Calculated properties

According to RPBE on r2SCAN geometries, interstitial Au in amorphous WN (initial guess: largest voids, structure relaxed, mean across sites) (remark: the same calculation in r2SCAN missed its lab check; a learned potential made the glass; some hops end in hardly any well; single hops understate the barrier to diffusion) has an activation energy of the lowest-barrier elementary jump of 1.62 eV.
At the PBEsol on r2SCAN geometries level, interstitial Y in amorphous W₆₄B₂₀N₁₆ (initial guess: largest voids, structure relaxed, mean across sites) (remark: the same calculation in r2SCAN missed its lab check; a learned potential made the glass; other atoms move most in some hops; some hops end in hardly any well; single hops understate the barrier to diffusion) shows an activation energy of the lowest-barrier elementary jump of 3.75 eV and a solution energy at the saddle point of the lowest-barrier hop, relative to bulk Y of 3.17 eV.